Compound	Symmetry	System	Theory	Remark	Result
ScBi₃Se₄TeS	Cm, No. 8	-	r²SCAN+rVV10	-	hole conductivity effective mass (directional harmonic mean) 0.466 m_0; Bi₄Se₄TeS–Sc₄Se₄TeS mixing energy (C2/m endmembers as reference) 3.010 meV/atom
ZrTiSe₄	P2/m, No. 10	bismuth-on-zirconium substitution (BiZr), on 1 of 4 sublattice sites	MS-B86bl	doubtful: it includes the strain energy of another functional's geometry	energy of substitution 4.1 eV
TiNiAl₂	P3m1, No. 156	neutral aluminum on the titanium site (AlTi), 36-atom simulation cell	r²SCAN+rVV10	-	DOS near EF (about ±0.4 eV) 0.584 states/eV per atom
Ba2IrO4	I4/mmm	Te substituting for Ir, 1 in 5	SOGGA	doubtful: it includes the strain energy of another functional's geometry	energy of substitution -1.2 eV
Sr₂MgBi₂	Cmc2₁, No. 36	-	PBEsol	-	volume per atom 35 Å³ per atom
stannite-type Cu₂HgSnTe₄	-	cobalt-on-mercury substitution (CoHg), on 1 of 4 sublattice sites	r2SCAN	doubtful: the moment doesn't fit the electron count, so bands are partly filled on this k-mesh	total spin moment ms of the cell 2.75 Bohr magnetons; maximum atom-resolved spin moment 2.282 Bohr magnetons
Y₈Ge₃SbTe₄	R-3m, No. 166	-	HSE12	-	DOS near EF (about ±0.4 eV) 0.170 states/eV per atom
PdZrSb2	P4/nmm	(100) surface, 8.5 Å film	r2SCAN	-	work function 4.5 eV
magnesium ditelluride(010) surface	Pnnm, No. 58	t_film = 10.6 Å	LDA	-	electron affinity (EA) 4.3 eV
Ti₂TaNbC₃	R3m, No. 160	-	PET-OMat-S (machine-learned potential)	-	enthalpy of formation -0.7 eV per atom
Hf₅AlPb₂(101) surface	I4/mcm, No. 140	t_film = 12.3 Å	optB88-vdW	doubtful: it includes the strain energy of another functional's geometry	surface energy σ 1.6 J/m^2
LaY₃Pd₁₂	P4/mmm, No. 123	neutral vacancy on the palladium sublattice (VPd) (site 3 of 5), 32-atom simulation cell	r2SCAN	-	DOS near EF (about ±0.4 eV) 0.370 states/eV per atom